Task: estimate the r2SCAN+rVV10 result for Cu2ZnSiTe2Se2 (space group C2).
Answer: shear modulus G 29 GPa and modulus of elasticity 77 GPa

Task: estimate the DFT (r2SCAN) result for V<sub>6</sub>CoRh (space group Pm-3).
Answer: shear modulus G 114 GPa and modulus of elasticity 292 GPa

Q: What does DFT (r2SCAN) give for Hf5TaC4 (space group C2/m)?
A: The shear modulus G is 73 GPa and the modulus of elasticity is 195 GPa.

Q: What does DFT (LDA) give for Sc<sub>2</sub>GaTe (space group P6<sub>3</sub>/mmc)?
A: The shear modulus G is 37 GPa and the modulus of elasticity is 96 GPa.

Task: estimate the DFT (r2SCAN) result for ZrGe<sub>2</sub> (space group Fddd).
Answer: shear modulus G 88 GPa and modulus of elasticity 212 GPa

Q: What does DFT (r2SCAN) give for CuCdAlS3 (space group Cm)?
A: The shear modulus G is 28 GPa and the modulus of elasticity is 74 GPa.

Task: estimate the DFT (r2SCAN) result for marcasite-type RuP<sub>2</sub> (space group Pnnm).
Answer: shear modulus G 152 GPa and modulus of elasticity 365 GPa

Task: estimate the DFT (r2SCAN) result for PuFeAl<sub>4</sub> (space group Pmma).
Answer: shear modulus G 72 GPa and modulus of elasticity 171 GPa